| Compound | Symmetry | Theory | Formation energy [eV per atom] |
|---|---|---|---|
| Nb2WS2Se4 | P3m1 | rVV10 | -0.70 |
| V2TaSi6 | C222 | r2SCAN meta-GGA | -0.44 |
| ordered Zn0.5Hg0.5Te | P3m1 | HSE06 hybrid DFT | -0.42 |
| HfSc2N3 | Immm | PET-OMAD-S (machine-learned potential) | -2.13 |